Computed values

| crystal | system | method | remark | C-O distance in the transition state (breaking bond) [Å] | magnitude of the transition state's imaginary frequency (rigid slab) [cm-1] | net Bader charge on the adsorbate in the transition state [e] | zero-point correction to the forward barrier [eV] |
|---|---|---|---|---|---|---|---|
| splitting of HCOOH* into co-products HCO* and OH* on the (111) face of platinum | - | rev-vdW-DF2 | - | 2.08 | 192 | -0.40 | -0.04 |
| the reaction HCOOH* → HCO* + OH* on Mo(110) precovered with 10.7 CO per nm² | 1.12 nm² cell | rev-vdW-DF2 | the barrier may be too high, as the path starts above the reactants' lowest state | 1.88 | 204 | -0.93 | -0.10 |